compound; space group; functional; result
titanium carbide Ti3C; Fddd; DFT (r2SCAN); "crystal density 4.43 g/cm3; decomposition energy (negative if stable) 102 meV per atom; cohesive energy Ec 5.88 eV atom⁻¹; N(EF) 0.70 per eV per atom"
manganese iron gallium germanide Mn2Fe2GaGe; P3m1; DFT (r2SCAN); K0 107 GPa
Ta2Mn3Co; P63/mmc; DFT (r2SCAN); "max. atomic moment 2.58 Bohr magnetons; magnetization 0.00 T; absolute value of the spin polarization at EF 0.00 %; energy of the lowest non-ferromagnetic order relative to the ferromagnetic state -32 meV per magnetic atom"
iron scandium oxide FeSc3O6; Pna21; r2SCAN+U; "max. atomic moment 3.76 Bohr magnetons; magnetization 0.00 T; energy of the lowest non-ferromagnetic order relative to the ferromagnetic state -132 meV per magnetic atom"